Simulation summary

| formula | symmetry | case | method | remark | result |
|---|---|---|---|---|---|
| B3 AlP | - | vanadium substituting for aluminum, substitution level 1/27 | HSE06 | - | net spin magnetisation per cell 2 Bohr magnetons; maximum local spin moment 1.939 Bohr magnetons |
| HfSiO4 | I41/amd | vanadium substituting for hafnium, 25% V substitution | AM05+U | - | net spin magnetisation per cell 1 Bohr magnetons; maximum local spin moment 1.105 Bohr magnetons |
| MgZn5S5Te | P3m1 | arsenic substituting for sulfur (As_S) (site 5 of 5), substitution level 1/15 | sX-LDA | doubtful | net spin magnetisation per cell 1 Bohr magnetons |
| HfTiSe3Te | P21/m | vanadium substituting for titanium, substitution level 1/4 | HSE06+D3(BJ) | - | net spin magnetisation per cell 1.932 Bohr magnetons; maximum local spin moment 1.913 Bohr magnetons |
| YSc2GaN4 | Pm | Mg substituting for Sc (site 2 of 2), 1 in 8 | LMBJ | - | net spin magnetisation per cell 0.926 Bohr magnetons; maximum local spin moment 0.219 Bohr magnetons |
| In2Al3P3Sb2 | R3m | Cd substituting for In (next to 1 P and 3 Sb), 1 in 8 | r2SCAN | doubtful: the moment doesn't fit the electron count, so bands are partly filled on this k-mesh | net spin magnetisation per cell 0.556 Bohr magnetons; maximum local spin moment 0.078 Bohr magnetons |
| tetragonal SrTiO3 | - | cadmium substituting for titanium (Cd_Ti), substitution level 1/8 | optB86b-vdW | doubtful: the moment doesn't fit the electron count, so bands are partly filled on this k-mesh | net spin magnetisation per cell 0.862 Bohr magnetons; maximum local spin moment 0.045 Bohr magnetons |
| MnPt3O8 | - | neutral O vacancy (next to 1 Mn and 2 Pt) in a sheet, 36-atom cell | PBEsol | not the ground state | net spin magnetisation per cell 9 Bohr magnetons; maximum local spin moment 2.656 Bohr magnetons |
| InGaZnO₄ (IGZO) | R3m | Er-for-In substitution, 1 of 4 replaced | TASK | - | net spin magnetisation per cell 3 Bohr magnetons; maximum local spin moment 2.915 Bohr magnetons |
| Sr2SnO4 | P42/ncm | tungsten substituting for tin (W_Sn), substitution level 1/4 | optB88-vdW | - | net spin magnetisation per cell 1.938 Bohr magnetons; maximum local spin moment 1.334 Bohr magnetons |
| monoclinic LaNbO4 | - | calcium substituting for lanthanum (Ca_La), substitution level 1/4 | r2SCAN | - | net spin magnetisation per cell 1 Bohr magnetons; maximum local spin moment 0.109 Bohr magnetons |
| BiRhF6 | R-3 | Hf substituting for Bi, 1 in 4 | PBEsol | - | net spin magnetisation per cell 1 Bohr magnetons; maximum local spin moment 0.237 Bohr magnetons |
| RbScHgBr6 | P312 | neutral bromine vacancy (V_Br), periodic cell with 27 atoms | LDA | doubtful | net spin magnetisation per cell 0.000 Bohr magnetons; maximum local spin moment 0.000 Bohr magnetons |
| M'-YTaO4 | P2/c | Ru substituting for Ta, 1 in 4 | PBEsol | - | net spin magnetisation per cell 3 Bohr magnetons |
| CsTlCl2 | R3m | cadmium substituting for thallium (Cd_Tl), 14.3% Cd substitution | PBEsol | - | net spin magnetisation per cell 1 Bohr magnetons; maximum local spin moment 0.386 Bohr magnetons |
| K3AlO3 | C2/m | lead substituting for aluminum (Pb_Al), substitution level 1/4 | r2SCAN+rVV10 | - | net spin magnetisation per cell 1 Bohr magnetons; maximum local spin moment 0.235 Bohr magnetons |
| Zn3In2Se6 | R3 | Pb substituting for In (site 2 of 2), 1 in 6 | TASK | - | net spin magnetisation per cell 1 Bohr magnetons; maximum local spin moment 0.154 Bohr magnetons |
| BaCuMnSe3 | Cmcm | neutral Mn-on-Cu antisite, 36-atom cell | HSE06 | - | net spin magnetisation per cell 30 Bohr magnetons; maximum local spin moment 4.345 Bohr magnetons |
| CsRb2Ag3Bi2 | R-3m | platinum substituting for silver (Pt_Ag), substitution level 1/12 | PBEsol | - | net spin magnetisation per cell 0.926 Bohr magnetons; maximum local spin moment 0.217 Bohr magnetons |
| CdSnSiO5 | C2/c | neutral silicon vacancy (V_Si), periodic cell with 48 atoms | r2SCAN | - | net spin magnetisation per cell 2 Bohr magnetons; maximum local spin moment 0.385 Bohr magnetons |
| K2NiF4-type Ba2SnO4 | - | arsenic substituting for oxygen (As_O) (next to 1 Sn), substitution level 1/20 | r2SCAN+D3(BJ) | - | net spin magnetisation per cell 1 Bohr magnetons; maximum local spin moment 0.353 Bohr magnetons |
| InGa5S6 | P3m1 | germanium substituting for indium (Ge_In), substitution level 1/4 | rVV10 | doubtful: the moment doesn't fit the electron count, so bands are partly filled on this k-mesh | net spin magnetisation per cell 0.556 Bohr magnetons; maximum local spin moment 0.089 Bohr magnetons |
| RbSr2O6I | R-3 | Te substituting for I, 1 in 4 | HLE17 | - | net spin magnetisation per cell 1.012 Bohr magnetons; maximum local spin moment 0.148 Bohr magnetons |
| BaCo3NiO8 | R-3m | Ir substituting for Ni, 1 in 4 | r2SCAN | - | net spin magnetisation per cell 5 Bohr magnetons; maximum local spin moment 0.645 Bohr magnetons |